Simulation summary

half-Heusler RuTaSb was studied in HSE06 hybrid DFT, where its calculated least direct gap equals 2.60 eV, its calculated band gap with spin-orbit coupling equals 1.27 eV, its density equals 11.66 g/cm³ and its energy above competing phases equals -142 meV/atom.

WTc2Ge (Fm-3m) was studied in r2SCAN meta-GGA, where its formation energy equals -0.10 eV per atom.

infinite-layer NiLaO2 was studied in r2SCAN meta-GGA, where its largest atomic moment equals 0.97 μB, its magnetisation equals 0.00 T, its size of the spin polarisation at Fermi level equals 0.00 % and its lead of parallel spins over the best other order equals -76 meV per magnetic atom.

triclinic Mo8EuCa8Sr7Ba8O48 (P1) was studied in r2SCAN meta-GGA, where its bulk modulus equals 122 GPa.